First-principles data

Ga4HgSb4Te in R3m, no. 160 by HSE06 → calculated band gap 0.46 eV
orthorhombic BaSiO3, point defect Mn_Si by r2SCAN, against HSE06's band edges → defect's donor level, below the conduction-band bottom 3.92 eV, defect's acceptor level, above the valence-band top 3.32 eV, defect's deepest level, from the nearer band edge 3.06 eV
VTa2Se2S4 in Cm, no. 8 by r2SCAN+rVV10 → largest atomic moment 1.45 μB, magnetisation 0.00 T, lead of parallel spins over the best other order -33 meV per magnetic atom
Sc4As3 in I-43d, no. 220 by r2SCAN, harmonic → lowest optical phonon at Γ (negative if imaginary) by r2SCAN 110 cm⁻¹, highest phonon at Γ without the LO shift by r2SCAN 252 cm⁻¹, lowest phonon among the waves that double the cell (negative if imaginary) by r2SCAN 76 cm⁻¹, most imaginary phonon (negative, or 0 if there is none) by r2SCAN 0 cm⁻¹, top of the phonon spectrum by r2SCAN 253 cm⁻¹, mean phonon frequency by r2SCAN 175 cm⁻¹
Bi15PdV16O64 in Imm2 by r2SCAN → volume 14.2 Å³ per atom
ScLiSi2O6 pyroxene(110) in C2/c, no. 15 by band alignment in G0W0 (on r2SCAN's bands) → ionisation energy by G0W0 at the most stable face 9.76 eV, electron affinity by G0W0 at the most stable face 0.83 eV
Y3In2Ga3O12 in Ia-3d, (211) surface by r2SCAN (remark: may be polar) → surface energy 1.72 J/m²
BiIn2La in P4/mmm, no. 123 by r2SCAN → bulk modulus 52 GPa
MgCdSe2 in P-4m2, neutral Se vacancy by r2SCAN+rVV10 → change of the net moment by a vacancy 0.00 μB
MoWC2 in Pmm2, no. 25 by r2SCAN → density 12.11 g/cm³, energy above competing phases 1 meV/atom, states at Fermi level 0.17 per eV per atom
In5As3Se3 in Cm, no. 8 by a search for surface states (r2SCAN) (remark: may differ on a face or cut of like energy) → calculated part of the gap that surface states fill 0.00 eV, calculated reach of filled surface states into the gap 0.00 eV, calculated reach of empty surface states into the gap 0.00 eV
HfNiBi in F-43m, (111) surface by the study of adsorption in HSE06+D4 (starting from r2SCAN's structures) → adsorption energy of H by HSE06+D4 -0.912 eV
Zr3MgN in Pm-3m, no. 221, point defect Co_i by revTPSS → binding energy of one added Co atom -1.17 eV, volume that one added Co atom takes up 5.3 Å³, change of the cell's net moment with one Co atom added 0.00 μB
Ni4CaB(10-10) in P6/mmm, no. 191, non-spin-polarized by PBEsol → surface energy 1.99 J/m²
Sc5SbTe4 in I4/m, no. 87 by r2SCAN → calculated band gap 0.00 eV
Pt3CaO6 in Cmmm, no. 65 by r2SCAN+rVV10 → volume 11.8 Å³ per atom